Simulation summary

Q: What does LAK give for Ca2N (dicalcium nitride) (No. 166) (r2SCAN structure) (remark: without dispersion, so weakly bound layers or chains may lie too far apart)?
A: The Sharvin conductance per unit area through the (0001) plane is 0.0707 ×10¹⁵ S/m², the Sharvin conductance per unit area through the (10-10) plane is 0.287 ×10¹⁵ S/m², the Sharvin conductance per unit area through the (11-20) plane is 0.290 ×10¹⁵ S/m² and the Sharvin conductance per unit area through the (10-11) plane is 0.285 ×10¹⁵ S/m².

Task: estimate the HSE06 result for near-interface O vacancy in Al2O3/GaN(0001) (3.8 Å into the amorphous Al2O3 from interface 2, the N face, (000-1), of GaN against Al2O3, at a site bonded to 4 Al) (remark: one site in one model; one charge is only metastable; the glass itself may hold the carrier; not converged with the cell's size; a lower structure may be missing; this method missed its lab check).
Answer: trap energy E_T − E_V for the +2/+1 transition, with respect to the GaN valence band 3.59 eV, (+2/+1) charge transition level below the CBM of GaN -0.38 eV, ε(+2/+1) − E_VBM, a-Al2O3 4.63 eV, depth of the (+2/+1) defect level below the conduction band edge of amorphous Al2O3 0.81 eV, trap energy E_T − E_V for the +2/0 transition, with respect to the GaN valence band 3.38 eV and (+2/0) charge transition level below the CBM of GaN -0.17 eV

Task: estimate the ωB97M-V//ωB97X-D3(BJ) result for the gas-phase dissociative ionization e⁻ + SiMe2(NHtBu) → SiMe(NHtBu) + CH3⁺ + 2 e⁻ (remark: not checked against measurements).
Answer: thermodynamic energy threshold E_thr at 0 K 11.65 eV

Task: estimate the LAK on r2SCAN geometries result for an O atom (bonded to 3 Ga; 3.78 Å from the defect) at an O vacancy holding one H (charge +1; as H on metal; the missing O was bonded to 3 Ga; nearest metals Ga at 1.8 Å, Ga at 2.0 Å, Ga at 2.9 Å, Ga at 3.0 Å and Ga at 3.4 Å) in amorphous Ga2O3 (remark: such values missed their lab check; a learned potential made the glass).
Answer: oxygen-17 quadrupolar coupling C_Q 4.09 MHz

Task: estimate the HSE06 on r2SCAN geometries result for an O atom (bonded to 4 In; 3.42 Å from the defect) at interstitial H (charge +1; as a hydroxyl; nearest metals In at 2.6 Å, In at 2.6 Å, In at 2.8 Å, In at 2.8 Å and In at 3.5 Å) in a-In2O3 (remark: such values missed their lab check; a learned potential made the glass).
Answer: oxygen-17 quadrupolar coupling C_Q -2.08 MHz

Q: What does PBEsol give for the point defect Au(Cu) in Cu (copper) (No. 225) (remark: this method missed its lab check)?
A: The elastic dipole P, with P_ij = P δ_ij (positive for expansion of the host) is 7.0 eV.

Q: What does transition-state theory on ωB97M-V//r2SCAN+rVV10 give for the reaction C4H12NOSi* + H* → C4H13NOSi at a full inhibitor layer of bis(dimethylamino)dimethylsilane (bound by SiMe2(NMe2)2 + H* → SiC4H12N* + C2H7N; 3.1 per nm²) on non-crystalline Ta2O5 with 4.7 surface OH groups per square nanometer (1.27 nm² cell) (remark: r2SCAN+rVV10 missed its lab check on layers' densities and losses; one patch of a glass that a learned potential made; the slab has a lower form)?
A: The Arrhenius activation energy of the forward reaction at 250 °C is 0.48 eV, the common logarithm of the forward-reaction rate coefficient in s⁻¹ at 250 °C is 8.5, the log10 of the back-reaction rate constant in s⁻¹ at 250 °C is 12.5, the Arrhenius activation energy of the gaseous product's desorption step, 250 °C is 1.75 eV and the log10(k_des/s⁻¹) of the gaseous product at 250 °C is 3.0.

Task: estimate the r2SCAN+rVV10 result for one CO2 molecule in PSG with a 1:8 P:Si atomic ratio (modeled as Si32P4O74) (at one cell's lowest site, centred 2.7 Å from the nearest atom of the undisturbed glass, closest contact C to O 2.86 Å) (remark: not checked against measurements; the glass is a bond-switching model; bonds of the glass change).
Answer: solution energy E_sol (gas-phase reference, negative = bound) -0.42 eV and ZPE term in the dissolution energy 0.03 eV

Task: estimate the transition-state theory on HSE06-D3(BJ)//r2SCAN+rVV10 result for the reaction O-H* + MoO2Cl2 → O-MoO2Cl* + HCl at a full inhibitor layer of chlorotrimethylsilane (bound by SiMe3Cl + H* → SiC3H9* + HCl; 2.7 per nm²) on non-crystalline Al2O3 with 7.2 surface OH groups per square nanometer (1.11 nm² cell, gas at 10 Pa) (remark: not checked against measurements; one patch of a glass that a learned potential made; the slab has a lower form; with estimated vibrations).
Answer: activation energy for reaction out of the adsorbed state from the Arrhenius equation at 400 °C 0.74 eV, log k (base 10, k in s⁻¹) for the surface reaction from the adsorbed state at 400 °C 7.7, log10 of the back-reaction rate constant in s⁻¹ at 400 °C 8.5 and log10 of the probability of reaction per gas-surface collision at 400 °C -5.2

Task: estimate the r2SCAN+rVV10 result for the reaction OH* + aniline → NHPh* + H2O on β-Si3N4(0001) with surface group densities of 6.0 nm⁻² (OH) and 6.0 nm⁻² (NH) (1.50 nm² cell) (remark: the slab has a lower form).
Answer: Bader charge of the reacting Si atom at the transition state 3.14 e, Bader charge of the reacting O atom at the transition state -1.27 e, Bader charge of the reacting N atom at the transition state -1.37 e and Bader charge of the reacting H atom at the transition state 0.54 e

Task: estimate the r2SCAN on r2SCAN+rVV10 geometries result for an N atom (in C4H11NSi; bonded to 2 C and Si, and to Al of the surface) of reacted SiH3(NEt2) (split into C4H11NSi (on Al and Ru) and 2 × H (on Ru)) on RuAl(110) (clean surface) (coverage 1.00 per nm²) (remark: other products may be lower).
Answer: Bader charge on N in the ground state -1.57 e, q_Bader(N) with the core hole (hole charge included) -1.36 e and ΔN_Bader of the adsorbate (core-hole state minus ground state, overestimates charge transfer) 0.69

Q: What does HSE06 give for an O vacancy near the interface of SiO2 on Si3N4 (0.2 Å into the amorphous SiO2 from interface 2, at a site bonded to 2 Si) (remark: one site in one model; the defect moves or rebonds away from this site; this method missed its lab check)?
A: The ε(+2/0) − E_VBM, a-Si3N4 is 0.23 eV, the depth of the (+2/0) defect level below the conduction band edge of amorphous Si3N4 is 4.21 eV, the ε(+2/0) − E_VBM, a-SiO2 is 2.56 eV and the depth of the (+2/0) defect level below the conduction band edge of amorphous SiO2 is 4.91 eV.

Task: estimate the r2SCAN-D4/SMD//B3LYP-D4 result for the aqueous cleavage of the Si-O bond of SiH2(OSiH3)-OSiH3 (a cluster model of hydrogen silsesquioxane) by water (3 further explicit waters, in pure water, associative path) (remark: this method missed its lab check).
Answer: Gibbs free energy of activation ΔG‡ at 25 °C for the greatest climb from the reactants or any previously reached minimum 62.3 kJ/mol and common logarithm of the transition-state theory (TST) rate per bond per second in pure water at 25 °C 1.9

Task: estimate the r2SCAN-D4//ωB97X-D3(BJ) result for the gas-phase dissociative ionization e⁻ + IrCp(C2Me2)(CO) → Ir(C2Me2)(CO) + Cp⁺ + 2 e⁻ (C2Me2: 2-butyne) (remark: not checked against measurements).
Answer: thermodynamic energy threshold E_thr at 0 K 11.74 eV

Q: What does HSE06 (relaxed in HSE06) give for V_O in a-In-Ga-Zn-O (In:Ga:Zn = 5:1:6) (mean over samples, Fermi level at the conduction band minimum, against ½O2) (remark: a learned potential made the glass; not checked against measurements)?
A: The sum of the lowest formation energy and the long-range migration barrier, charge +2 is 3.00 eV.

Task: estimate the LAK with a full core hole on r2SCAN geometries result for an O atom (neighbours Zn at 1.97 Å (which has 4 O), Zn at 2.05 Å (4 O), Zn at 2.06 Å (5 O), In at 2.09 Å (5 O)) in a-InGaZnO4 (defect-free, quenched sample 1, 1 eV broadening, energy scale calibrated to ZnO's measured peak) (remark: such values missed their lab check; a learned potential made the glass).
Answer: oxygen K-edge photoabsorption onset (defined by σ reaching 0.25 Mb) 531.96 eV, O K-edge absorption centroid position in the 528–548 eV window 538.38 eV, oxygen K-edge absorption peak energy (1st of 4 peaks) 534.8 eV, O K-edge photoabsorption peak location (no. 2 of 4) 537.3 eV, energy of the 3rd of 4 peaks in the O K-edge XAS spectrum 541.2 eV and oxygen K-edge absorption peak energy (4th of 4 peaks) 543.8 eV

Q: What does harmonic transition-state theory on RPBE//rev-vdW-DF2 give for the decomposition of surface-bound Al(CH3)3I to surface-bound Al(CH3)3 and iodine adatom on Mo(110) (remark: further bonds break past the saddle)?
A: The log₁₀(k_−1/s⁻¹), reverse step, per site with θ = 1 for each reacting adsorbate, T = 300 °C is 5.3.

Q: What does PBEsol ΔSCF on r2SCAN+rVV10 geometries give for an N atom (bonded to 2 C, and to Al of the surface) of intact adsorbed pyridine on AlN(10-10) (clean surface) (coverage 1.08 per nm²) (remark: its lab check passed, but had no case like this; less sure, as electrons probably drifted into a level that the hole pulls down)?
A: The binding energy E_b of the nitrogen 1s level with respect to the vacuum level of the surface without adsorbates (calibrated to one measured line) is 405.45 eV and the XPS chemical shift of N 1s from the substrate component is 4.10 eV.

Q: What does PBEsol on r2SCAN geometries give for an extra Sb atom in organosilicate glass (SiCOH) with one methyl group to each Si (charge +2, Fermi level at mid-gap, mean over cells' lowest sites) (remark: not checked against measurements; the glass is a bond-switching model)?
A: The E_sol vs. bulk Sb is 5.64 eV and the solution energy relative to a free antimony atom is 2.54 eV.

Q: What does rev-vdW-DF2//r2SCAN+rVV10 give for H2S adsorbed on diamond(100)-(2×1), with one H on each dimer atom (coverage 0.99 per nm², intact) (remark: not checked against measurements)?
A: The adsorption energy E_ads (negative = exothermic) is -0.14 eV.

Task: estimate the a collision-limit estimate on CCSD(T)//PBE0-D3(BJ) result for the gas-phase reaction GaCl2(NEtMe) → GaCl(NEtMe) + Cl (remark: not checked against measurements).
Answer: log10 of an upper bound on the high-pressure rate constant in s⁻¹ at 200 °C -29.9, log10 of an upper bound on the high-pressure rate constant in s⁻¹ at 300 °C -21.7 and log10 of an upper bound on the high-pressure rate constant in s⁻¹ at 400 °C -16.0

Q: What does r2SCAN-D4/SMD//B3LYP-D4 give for Nb–N bond cleavage in NbO(OH)2-NHNbO(OH)2 (a cluster model of the oxidized niobium nitride surface) by F⁻ in aqueous solution (3 further explicit waters, etchant at 1 mol/L, a path on which the metal first binds the new group) (remark: this method missed its lab check; the vibrations don't confirm a saddle; the metal has fewer neighbors than in many solids, so may react far more easily than its film; the metal may hold too few waters; ωB97M-V's barriers on metals are below measured ones; forms with a further bridge, which can be much lower, were left out)?
A: The Gibbs free energy of activation ΔG‡ at 25 °C for the greatest climb from the reactants or any previously reached minimum is 45.3 kJ/mol and the per-bond log10 TST rate (rate in s⁻¹) for 1 M etchant at T = 25 °C is 4.9.

Task: estimate the CCSD(T)//ωB97X-D3(BJ) result for the O⁻ + MnBr⁺ ion-pair channel of gas-phase MnOBr under electron impact (remark: not checked against measurements).
Answer: thermodynamic energy threshold E_thr at 0 K 10.35 eV

Task: estimate the LAK on r2SCAN geometries result for an O atom (bonded to 4 Zn; 3.30 Å from the defect) at an O vacancy holding one H (charge -1; as H on metal; the missing O was bonded to 4 Zn; nearest metals Zn at 1.8 Å, Zn at 1.9 Å, Zn at 2.1 Å, Zn at 2.7 Å and Zn at 3.1 Å) in indium zinc oxide (amorphous, 1 In per 5 Zn) (remark: such values missed their lab check; a learned potential made the glass; it may ionize in a larger cell; metals trap two of the electrons, and in HSE06 such forms are almost never as stable as charge +1).
Answer: oxygen-17 quadrupolar coupling C_Q 1.87 MHz

Q: What does r2SCAN-D4/SMD//B3LYP-D4 give for the aqueous cleavage of the Si-N bond of Si(CH2SiH3)(OH)2-NHSiH3 (a cluster model of SiCN) by F⁻ (3 further explicit waters, etchant at 1 mol/L, associative path) (remark: this method missed its lab check)?
A: The ΔG_RC relative to isolated reactants (T = 25 °C) is 9.9 kJ/mol, the G(TS1) − G(separated reactants) for Si–F formation at 25 °C is 45.5 kJ/mol, the Gibbs free energy of the first intermediate (adduct) relative to the separated reactants at 25 °C is 36.8 kJ/mol, the ΔG(separated reactants → TS2) at 25 °C (H transfer) is 64.0 kJ/mol, the relative free energy at 25 °C of the adduct formed as the second intermediate, with the sum of the isolated reactants set to zero is 55.3 kJ/mol and the Gibbs free energy of the product complex relative to the separated reactants at 25 °C is -6.5 kJ/mol.

Task: estimate the harmonic transition-state theory on rev-vdW-DF2 result for CH2NH_ad → CHNH_ad + H_ad on the (010) facet of ScSi terminated by both Sc and Si (axis lengths c < a < b) (remark: this method missed its lab check on barriers).
Answer: log10(k_1/s⁻¹), forward step, T = 200 °C 6.6, log10(k_1/s⁻¹), forward step, T = 300 °C 7.7, log10(k_1/s⁻¹), forward step, T = 400 °C 8.6, log₁₀(k_−1/s⁻¹), reverse step, per site with θ = 1 for each reacting adsorbate, T = 300 °C 6.8 and log10 of the reaction probability per gas-surface collision at 300 °C 0.0

Task: estimate the optB86b-vdW on r2SCAN geometries result for Ti hopping between interstitial positions in CoSi2 (cobalt disilicide) (No. 225) (remark: not checked against measurements).
Answer: barrier to long-range 3D migration 3.06 eV and E_sol of Ti at the highest saddle point (μ_Ti = E_bulk) 1.97 eV

Q: What does B3LYP-D4/C-PCM give for the second transition state in the aqueous oxidation of the Si-Ge bond of SiH2(OH)-Ge(SiH3)3 (a cluster model of SiGe) by peracetic acid (3 further explicit waters, etchant at 1 mol/L, multistep oxidation; at this point: Ge-O forms, Si-Ge breaks and O-O breaks)?
A: The Si–Ge distance to the leaving group is 2.485 Å and the imaginary frequency (absolute value) is 313 cm⁻¹.

Task: estimate the ωB97M-V//ωB97X-D3(BJ) result for fragmentation of a free PO molecule into atomic phosphorus and the O⁻ anion upon electron capture (remark: not checked against measurements).
Answer: thermodynamic energy threshold E_thr at 0 K 4.76 eV

Task: estimate the CCSD(T)//ωB97X-D3(BJ) result for gaseous CH2FCF2 (name: 1,1,2-trifluoroethyl radical).
Answer: IP_ad 8.33 eV

Task: estimate the r2SCAN+rVV10//rev-vdW-DF2 result for the decomposition of surface-bound CH3NH2 to surface-bound CH2NH2 and hydrogen adatom on W(110) (remark: the same calculation in rev-vdW-DF2 missed its lab check).
Answer: transition-state energy relative to the adsorbed reactant 0.69 eV and TS energy vs. gas-phase reactant -0.84 eV

Q: What does scalar-relativistic r2SCAN give for a pair of neutral Te and Re atoms in vacuum (lowest electronic state found, the interaction energy over the bare nuclei's repulsion) (remark: not checked against measurements; lacks spin-orbit coupling, which matters here)?
A: The Coulomb screening factor for atoms 1.1 Å apart is 0.00389, the Coulomb screening factor for atoms 1.2 Å apart is 0.00278, the Coulomb screening factor for atoms 1.3 Å apart is 0.00198, the Coulomb screening factor for atoms 1.4 Å apart is 0.00140, the Coulomb screening factor for atoms 1.5 Å apart is 0.000969 and the Coulomb screening factor for atoms 1.6 Å apart is 0.000640.